First-principles data

r²SCAN+rVV10 gives lanthanum platinum bromide (La₆PtBr₁₀) (space group P1̄) a calculated Kane parameter E_p for the transition across the lowest direct bandgap of 0.13 eV.
r²SCAN+rVV10 gives sodium barium copper oxide (NaBa₂CuO₄) (space group I4/mmm) a calculated Kane parameter E_p for the transition across the lowest direct bandgap of 0.00 eV.
r2SCAN meta-GGA gives cesium lithium oxide (CsLiO₂) (space group Cmcm) a calculated Kane parameter E_p for the transition across the lowest direct bandgap of 0.17 eV.
r²SCAN+rVV10 gives CuMgAsSe₄ (space group I4̄) a calculated Kane parameter E_p for the transition across the lowest direct bandgap of 2.93 eV.